Task: estimate the PBE0-D3(BJ)//ωB97X-D3(BJ) result for the product complex of the gas-phase silylation RhCp(CO)2 + SiH4 → Rh(SiH3)(CO)2 + CpH (spin multiplicity 1) (remark: not checked against measurements).
Answer: enthalpy at 298 K with respect to the infinitely separated reactants 13.6 kJ mol⁻¹

Task: estimate the r2SCAN-D4//ωB97X-D3(BJ) result for the reactant complex of the gas-phase abstraction MoO2F2 + SiH3 → MoO2F + SiH3F (doublet) (remark: not checked against measurements).
Answer: enthalpy at 298 K with respect to the infinitely separated reactants -19.3 kJ mol⁻¹